Computed values

According to LDA, SrRu2O6 (P-31m) (shear strain of +0.75% between the [1-100] and [0001] directions) has a strain-induced change in total energy of 0.106 meV per atom and a shearing stress of 0.338 GPa.

At the r²SCAN+D3(BJ)-ATM level, Ag2HgGeSe2Te2 (Fmm2) (+1.5% uniaxial strain along [100]) shows a strain-induced change in total energy of 0.611 meV per atom and a stress along the uniaxial loading direction (positive for tension) of 0.436 GPa.

According to PBEsol, hafnium oxide (P4_2/nmc) (+1.5% strain applied along the [001] axis) has a strain-induced change in total energy of 2.128 meV per atom and a stress along the uniaxial loading direction (positive for tension) of 4.514 GPa.

At the PBEsol level, Al3PSb2 (P3m1) (+1.6% strain applied along the [0001] axis) shows a strain-induced change in total energy of 2.169 meV per atom and a stress along the uniaxial loading direction (positive for tension) of 1.693 GPa.

At the PBEsol+D3(BJ) level, Rb2SeCl4IBr (I4mm) (+2.4% biaxial strain in the (110) plane, other dimensions held) shows a strain-induced change in total energy of 2.640 meV per atom and a mean biaxial stress (tension positive) of 0.901 GPa.

At the PET-OMAD-S (machine-learned potential) level, ordered AlAs0.4Sb0.6 (R-3m) ((11-20) plane strained biaxially by -3%) shows a strain-induced change in total energy of 14.48 meV per atom and a mean biaxial stress (tension positive) of -3.824 GPa.

According to SCAN, HfPtSi (F-43m) (-2% strain applied along the [001] axis) has a strain-induced change in total energy of 4.041 meV per atom and a stress along the uniaxial loading direction (positive for tension) of -3.579 GPa.

At the PET-OMAD-S (machine-learned potential) level, D022 VNi3 ((001) plane strained biaxially by +1.5%) shows a strain-induced change in total energy of 4.450 meV per atom and a mean biaxial stress (tension positive) of 4.310 GPa.

At the LDA level, In3Al2P2Sb3 (R3m) ((0001) plane strained biaxially by +3%) shows a strain-induced change in total energy of 18.00 meV per atom and a mean biaxial stress (tension positive) of 3.292 GPa.

According to r²SCAN+SOC, Zn3Cd2In2S8 (F222) (-1.2% biaxial strain in the (001) plane) has a strain-induced change in total energy of 1.462 meV per atom and a mean biaxial stress (tension positive) of -0.855 GPa.

According to r2SCAN, zircon-type bismuth vanadate (+1.6% strain applied along the [100] axis) has a strain-induced change in total energy of 1.886 meV per atom and a stress along the uniaxial loading direction (positive for tension) of 2.545 GPa.

At the HSE06 level, Sn5GeSi4C2 (Cm) ((001) plane strained biaxially by +2%) shows a strain-induced change in total energy of 10.13 meV per atom and a mean biaxial stress (tension positive) of 3.604 GPa.

According to PET-OMat-S (machine-learned potential), Ti6HfNb2In3 (Cmmm) ((001) plane strained biaxially by -2.4%) has a strain-induced change in total energy of 8.038 meV per atom and a mean biaxial stress (tension positive) of -3.018 GPa.

At the GFN1-xTB (tight binding) level, B20 cobalt monosilicide (-1.5% strain applied along the [111] axis) shows a strain-induced change in total energy of 1.515 meV per atom and a stress along the uniaxial loading direction (positive for tension) of -2.816 GPa.

At the PBEsol level, ordered Sc0.5In0.5N (Pmmn) (-3% strain applied along the [001] axis) shows a strain-induced change in total energy of 10.74 meV per atom and a stress along the uniaxial loading direction (positive for tension) of -9.686 GPa.

According to PBEsol, Ba2Cu3AgO4 (C2/m) (+2% strain applied along the [010] axis) has a strain-induced change in total energy of 1.590 meV per atom and a stress along the uniaxial loading direction (positive for tension) of 1.512 GPa.